DFT results

HfMo₂ (P6₃/mmc) by r2SCAN meta-GGA -> theoretical density 11.46 g/cc, decomposition energy ΔEd (compound minus competing phases) 8 meV atom⁻¹, E_coh 6.05 eV atom⁻¹, D(EF) 0.55 per eV per atom; vs measured: HfMo2 (phase not stated): density = 11.5 g/cm³ (approximate)
Y₃In (P6₃/mmc) by r2SCAN, from the Fermi surface -> average plasma frequency ωp 2.31 eV
MgBe2Te3 (Cc), (101) surface, atoms: as cut by band alignment in G0W0 (on r2SCAN's bands) -> ionization energy (G0W0) 6.07 eV, depth of the G0W0 quasiparticle conduction band edge below the vacuum level 2.73 eV
SrHf4N6 (Cmcm) by HSE06 hybrid DFT -> computed smallest direct gap 1.39 eV, bandgap calculated with spin–orbit coupling (SOC) 1.39 eV
Ta₃Te₂ (P-4m2) by r2SCAN+D4 -> average volume per atom 24.3 A^3/atom
K2Na2Gd4Nb2O13 (C2/c) by r2SCAN meta-GGA (remark: the magnetic order is undecided) -> magnetization M 0.00 μ_B/atom
ErBiO₃ (R3c), Zr_Er by the study of a defect in HSE06 (with r2SCAN's lattice and size correction) (remark: 4f levels left out) -> EA − E_VBM of the defect (HSE06) 3.52 eV, min(ET − EV, EC − ET) for the deepest defect level in HSE06 0.89 eV, EC − ED of the dopant (HSE06) 0.89 eV
HfMoAl (Imma) by r2SCAN meta-GGA -> rigidity modulus 83 GPa, Young's modulus 214 GPa
CoMn₂O₄ (I4₁/amd) by r2SCAN+U -> computed smallest direct gap 1.43 eV
hexagonal CdS by HSE06 hybrid DFT -> computed E_gap 2.19 eV; vs measured: band gap = 2.4 eV (greenockite)
ThHfN₂ (R-3m) by r2SCAN meta-GGA -> magnetization M 0.00 μ_B/atom
Tl4V2O7 (P-3m1) by HSE06 hybrid DFT (remark: without LO-TO splitting) -> highest phonon wavenumber at q = 0 (without LO–TO splitting) 920 cm-1
Be₂Sn₂As₃P (C2) by r2SCANh -> computed E_gap 1.46 eV
Pb₄TiO₆ (Cc), (1 0 0) surface plane by r2SCAN meta-GGA (remark: perhaps lowered by a distortion) -> surface energy γ 0.25 J m⁻²
Ho₂ZnS₄ (Pnma) by r2SCAN meta-GGA (remark: 4f moments left out) -> magnetization M 0.00 μ_B/atom
CuIn₃P₂Te₂ (P-4m2), (1 1 0) surface plane by r2SCAN meta-GGA (remark: on (110), next to In) -> dissociative adsorption barrier of gas-phase H₂ (r2SCAN) 0.98 eV, DFT-r2SCAN transition-state energy for bond cleavage in H₂ 0.98 eV, adsorption energy ΔE_ads of H₂ dissociated into neighboring fragments, calculated with r2SCAN -0.06 eV